DFT results

formula & space group & functional & spectral width of the indefinite-permittivity range [eV] & absorptive part ε2 of the interband dielectric function averaged from 800 to 2500 nm \\
\hline
Sr2Ag4ZnAl3 & P-4m2 & DFT (r2SCAN) & 0.00 & 36 \\